{"formula": "ordered CdS0.25Te0.75", "sg": "Amm2", "case": "selenium on the sulfur site (Se_S), sublattice concentration 1/4", "xc": "MS1", "calculated largest energy gap near the Fermi level [eV]": 0.569, "calculated HOMO-LUMO gap [eV]": 0.569}
{"formula": "Mg14AgIn", "sg": "P4/mmm", "case": "neutral nitrogen at an interstitial site (N_i), 32-atom supercell", "xc": "r²SCAN", "average DOS within approximately ±0.4 eV of the Fermi level [states/eV per atom]": 0.376}
{"formula": "CaSn2", "sg": "R-3m", "xc": "SevenNet-0 (machine-learned potential)", "second-order elastic constant C44 [GPa]": 11.53, "Poisson's ratio (Hill)": 0.351, "longitudinal wave speed c_L in a polycrystal [km/s]": 2.931, "aggregate shear-wave velocity V_S [km/s]": 1.405, "Debye temperature from elastic constants [K]": 149.0}
{"formula": "YVO4", "sg": "I41/amd", "case": "gallium on the vanadium site (Ga_V), sublattice concentration 1/8", "xc": "GGA-PBEsol", "total magnetic moment per cell [μ_B]": 2, "largest local spin magnetic moment μ_spin [μ_B]": 0.321}
{"formula": "Nb5Ru6Pd", "sg": "Immm", "case": "(001)-oriented surface, t_film = 12.7 Å", "xc": "HSE06", "average DOS within approximately ±0.2 eV of the Fermi level [states/eV per atom]": 0.540}
{"formula": "Ba3Zn2Sn3Pb", "sg": "Cm", "xc": "GGA-PBEsol", "mean atomic volume [Å^3/atom]": 32}
{"formula": "BeGaAlSe4", "sg": "I-4", "case": "neutral missing aluminum atom (v_Al), 56-atom host supercell, chemical potentials taken from the elemental phases", "xc": "r²SCAN", "formation energy [eV]": 5.3}
{"formula": "VPt2Pd", "sg": "P4/mmm", "case": "neutral nitrogen at an interstitial site (N_i), 32-atom host supercell, chemical potentials taken from the elemental phases", "xc": "GGA-PBEsol", "formation energy [eV]": 1.5}
{"formula": "Zr2Pt3Se10", "sg": "C2/m", "case": "sheet, 2 layers", "xc": "HSE06+D3(BJ)", "remark": "doubtful", "m_e* [mₑ]": 0.57}
{"formula": "La4Ni3CO7", "sg": "Immm", "case": "widely separated impurity pair", "xc": "OFR2", "average DOS within approximately ±0.4 eV of the Fermi level [states/eV per atom]": 0.266, "spin polarisation near the Fermi level [%]": -10.24, "largest local spin magnetic moment μ_spin [μ_B]": 0.584}
{"formula": "Zr7C2N5", "sg": "P-1", "case": "neutral missing zirconium atom (v_Zr) (next to 3 C and 3 N), 28-atom host supercell, chemical potentials taken from the elemental phases", "xc": "r2SCAN+SOC", "remark": "doubtful: it includes the strain energy of another functional's geometry", "formation energy [eV]": 5.0}
{"formula": "FeCo2Pt", "sg": "P4mm", "case": "(110)-oriented surface, t_film = 5.6 Å", "xc": "r²SCAN", "workfunction [eV]": 4.8}